Simulation summary

| crystal | symmetry | case | method | remark | ΔE<sub>f</sub> [eV] |
|---|---|---|---|---|---|
| V<sub>2</sub>Ru<sub>3</sub>Ir<sub>3</sub> | Pm, No. 6 | neutral vacancy on the iridium sublattice (site 2 of 3), 32 atoms per supercell, pure elements as reference | BLYP | doubtful: it includes the strain energy of another functional's geometry | 1.95 |